First-principles data

Ba2SeI2 (space group #166)
functional: DFT-r2SCAN
magnetization M: 0.00 μB per atom

vanadium antimonate (space group #109)
functional: r²SCAN+U
magnetization M: 0.33 μB per atom

Zr5As3 (zirconium arsenide) (space group #193)
functional: DFT-r2SCAN
magnetization M: 0.13 μB per atom

Zn3CrTe4 (zinc chromium telluride) (space group #199)
functional: DFT-r2SCAN
magnetization M: 0.50 μB per atom

cesium bismuth bromide (space group #8)
functional: r²SCAN+rVV10
magnetization M: 0.00 μB per atom

Ba3FeRuO7 (barium iron ruthenium oxide) (space group #107)
functional: r²SCAN+U
magnetization M: 0.00 μB per atom

LiOsMoO6 (lithium osmium molybdenum oxide) (space group #113)
functional: DFT-r2SCAN
magnetization M: 0.00 μB per atom

NaAlSiS4 (space group #82)
functional: DFT-PBE
magnetization M: 0.00 μB per atom

cobalt hydroxide fluoride (space group #31)
functional: r²SCAN+U+rVV10
magnetization M: 0.00 μB per atom

TiVCo4Si2 (titanium vanadium cobalt silicide) (space group #123)
functional: DFT-r2SCAN
magnetization M: 0.62 μB per atom

ordered Cs0.5K0.5GeCl3 (space group #225)
functional: r²SCAN+rVV10
magnetization M: 0.00 μB per atom

intermetallic ThPdSn (space group #62)
functional: DFT-r2SCAN
magnetization M: 0.06 μB per atom

Na3SbS4 (space group I-43m)
functional: DFT-PBE
magnetization M: 0.00 μB per atom

thallium pertechnetate (space group #141)
functional: DFT-r2SCAN
magnetization M: 0.00 μB per atom

Nb3SeCl7 (space group #156)
functional: r²SCAN+rVV10
magnetization M: 0.00 μB per atom

Na8LiTe (sodium lithium telluride) (space group #63)
functional: DFT-PBE
magnetization M: 0.00 μB per atom

CoMn2Br6 (cobalt manganese bromide) (space group #58)
functional: r²SCAN+U
magnetization M: 0.00 μB per atom

KTl4O2I (space group #11)
functional: r²SCAN+rVV10
magnetization M: 0.00 μB per atom

RbCuHf2Te5 (rubidium copper hafnium telluride) (space group #63)
functional: DFT-r2SCAN
magnetization M: 0.00 μB per atom

intermetallic Sr3Pt17Au5 (space group #160)
functional: DFT-r2SCAN
magnetization M: 0.00 μB per atom

VMnNi2Sb2 (vanadium manganese nickel antimonide) (space group #160)
functional: DFT-r2SCAN
magnetization M: 1.00 μB per atom

RbNa2As (rubidium sodium arsenide) (space group #59)
functional: HSEsol
magnetization M: 0.00 μB per atom

Mn2FeWO6 (manganese iron tungsten oxide) (space group #1)
functional: r²SCAN+U
magnetization M: 0.00 μB per atom

ScTiBN (space group #63)
functional: DFT-r2SCAN
magnetization M: 0.00 μB per atom